With PBEsol ΔSCF on r2SCAN+rVV10 geometries, we obtain for a surface Hf atom (bonded to 6 O, and to O of the adsorbate; 1.8 Å below the adsorbate-free surface's top heavy atom) beside intact adsorbed acetic acid on OH-terminated m-HfO2(-111) (terminal OH: 2.3 nm⁻², bridging OH: 2.3 nm⁻²) (0.76 nm⁻² coverage) (remark: its lab check passed, but had no case like this; at best metastable, as a reacted form is lower; less sure for a transition metal in a compound) a Hf 4f7/2 core-level shift with respect to the substrate line of 0.19 eV.